DFT results

In the lab, SiC (phase not stated) shows a bulk modulus of 211 GPa. We ran DFT (r2SCAN) on 2H-SiC (P63mc) and found that its bulk modulus B0 is 228 GPa.